DFT results

Li2BiNbO6 [P4/m, #83] / rVV10 / electronic density of states near the Fermi level (within about 0.2 eV) 0.021 states/eV per atom
Pt2Sn3 [P6_3/mmc, #194] / r2SCAN meta-GGA / electronic density of states near the Fermi level (within about 0.2 eV) 0.306 states/eV per atom
SnSeTe [P-3m1] / WC / electronic density of states near the Fermi level (within about 0.2 eV) 0.468 states/eV per atom
Si4GeC2Sn [Pm, #6], +4.5% biaxial strain parallel to (100), zero out-of-plane strain / optB88-vdW / electronic density of states near the Fermi level (within about 0.2 eV) 0.164 states/eV per atom / strain energy 44.61 meV atom⁻¹ / average in-plane normal stress (+ tensile, − compressive) 8.402 GPa
TiMo [Cmmm, #65] / DFT (PBE) / electronic density of states near the Fermi level (within about 0.2 eV) 1.236 states/eV per atom / average electron speed at the Fermi level 4.316 10⁵ m/s
ZrIr4Ag [F-43m, #216] / DFT (PBE) / electronic density of states near the Fermi level (within about 0.2 eV) 1.085 states/eV per atom
Sr2Ga3Al5 [P2, #3], at 3 gigapascals / PBE+D3(BJ) / electronic density of states near the Fermi level (within about 0.2 eV) 0.223 states/eV per atom
antiperovskite CdCNi3 / DFT-LDA / electronic density of states near the Fermi level (within about 0.2 eV) 0.803 states/eV per atom
MgSnAs2 [R3m, #160], uniaxial [0001] strain of +3% / DFT (PBEsol) (remark: doubtful) / electronic density of states near the Fermi level (within about 0.2 eV) 0.082 states/eV per atom
Ga2NP [P3m1] / r2SCAN+rVV10 / electronic density of states near the Fermi level (within about 0.2 eV) 0.066 states/eV per atom
SrCaRu2O6 [P4/mmm] / vdW-DF-cx (remark: doubtful) / electronic density of states near the Fermi level (within about 0.2 eV) 0.660 states/eV per atom / spin polarization near EF 10.27 %
HfTa2O6 [P-3m1, #164], using the HfZr2O6 cell parameters / optB86b-vdW / electronic density of states near the Fermi level (within about 0.2 eV) 0.473 states/eV per atom
MoNbS4 [P-6m2], +2.4% biaxial strain in the (0001) plane / r2SCAN+D3(BJ)-ATM / electronic density of states near the Fermi level (within about 0.2 eV) 0.463 states/eV per atom / strain energy 17.53 meV atom⁻¹ / average in-plane normal stress (+ tensile, − compressive) 5.885 GPa
CaTe3 [P4/mmm, #123] / DFT (PBEsol) (remark: doubtful) / electronic density of states near the Fermi level (within about 0.2 eV) 0.282 states/eV per atom
Hf2TiSe6, sheet, -1% uniaxial strain along a shortest lattice vector / DFT (PBEsol) / electronic density of states near the Fermi level (within about 0.2 eV) 0.214 states/eV per atom / strain energy 0.838 meV atom⁻¹ / in-plane uniaxial stress (+ tensile, − compressive) -0.622 N/m
TiWN [P3m1, #156], uniaxial [0001] strain of +1.5% / revPBE / electronic density of states near the Fermi level (within about 0.2 eV) 0.452 states/eV per atom / average electron speed at the Fermi level 5.122 10⁵ m/s
ZrTi3Si2Ge2 [Pmm2, #25] / optB88-vdW / electronic density of states near the Fermi level (within about 0.2 eV) 0.462 states/eV per atom
Ga2PSb [R3m, #160] / DFT-LDA / electronic density of states near the Fermi level (within about 0.2 eV) 0.042 states/eV per atom
BaCaAl7Ga [P2, #3], +2% isotropic strain within the (010) plane / optB88-vdW (remark: doubtful) / electronic density of states near the Fermi level (within about 0.2 eV) 0.268 states/eV per atom
CaAl2Si2 [P4mm, #99] / DFT-LDA (remark: doubtful: the k-mesh, or the interpolation on it, may be too coarse) / electronic density of states near the Fermi level (within about 0.2 eV) 0.148 states/eV per atom
RuPt [P4/mmm, #123], +1.6% biaxial strain parallel to (001), zero out-of-plane strain / r2SCAN meta-GGA / electronic density of states near the Fermi level (within about 0.2 eV) 1.408 states/eV per atom / average electron speed at the Fermi level 4.635 10⁵ m/s / strain energy 14.90 meV atom⁻¹ / average in-plane normal stress (+ tensile, − compressive) 9.935 GPa
AlCNi3 [Pm-3m], +1.5% uniaxial strain along [110] / rev-vdW-DF2 / electronic density of states near the Fermi level (within about 0.2 eV) 0.412 states/eV per atom
IrGe [Pnma, #62], +1% biaxial strain parallel to (001), zero out-of-plane strain / TPSS / electronic density of states near the Fermi level (within about 0.2 eV) 0.528 states/eV per atom / strain energy 4.221 meV atom⁻¹ / average in-plane normal stress (+ tensile, − compressive) 4.188 GPa
OsTcO6 [P4/mmm, #123] / DFT-LDA / electronic density of states near the Fermi level (within about 0.2 eV) 0.287 states/eV per atom